Computed values

1. Ba<sub>2</sub>S<sub>5</sub>ScY (Cmc2<sub>1</sub>, No. 36): r2SCAN+rVV10 phonon cutoff frequency 409 cm⁻¹, highest Γ-point LO phonon wavenumber 409 cm⁻¹, DOS-weighted average phonon frequency ω<sub>av</sub> 182 cm⁻¹, Debye temperature from the mean phonon frequency 349 K, largest gap in the vibrational density of states (VDOS) 0 cm⁻¹, phonon zero-point energy E<sub>ZP</sub> 33.8 meV per atom
2. Cu<sub>2</sub>O<sub>3</sub>Sr (Cmmm, No. 65), at 300 K: DFT-r2SCAN a-axis phonon thermal conductivity κ<sub>ph</sub> 12 W/(m·K), LTC along the b-axis 8.3 W/(m·K), lattice thermal conductivity along the c axis 4.3 W/(m·K)
3. Hg2ZnS3 (Cmc21), holes: r2SCAN + spin-orbit coupling (remark: The undoped crystal's own electrons and holes change the coefficient by 10 μV/K or more up to 10¹⁸ per cm³ at 600 K and up to 10¹⁹ at 900 K, and the second set's often at heavier doping and lower temperature too. Those values, of which some even have their sign reversed, hang on the gap, and on giving electrons and holes the same relaxation time. r2SCAN usually makes a gap too narrow. HSE06 gives these bands a gap of 1.25 eV) 300 K Seebeck coefficient when doped to 1e+18 carriers per cubic centimeter 521 uV/K, 300 K Seebeck coefficient when doped to 1e+19 carriers per cubic centimeter 328 uV/K, 300 K Seebeck coefficient when doped to 1e+20 carriers per cubic centimeter 161 uV/K, 300 K Seebeck coefficient when doped to 1e+21 carriers per cubic centimeter 57 uV/K
4. C<sub>2</sub>LaLiO<sub>6</sub> (C2/c, No. 15): DFT-r2SCAN atomic volume 11.3 Å³ per atom